Calculated properties

interstitial O near the interface of amorphous HfO2 on amorphous In3GaZn2O8 (0.8 Å into the amorphous HfO2 from interface 2, bonded to 3 Hf + 1 Zn at charge 0, bonded to 3 Hf + 1 Zn at charge -2) was studied in TASK (remark: one site in one model; the same calculation in HSE06 missed its lab check), where its 0/-2 trap level above the valence band edge of amorphous In<sub>3</sub>GaZn<sub>2</sub>O<sub>8</sub> equals 0.95 eV.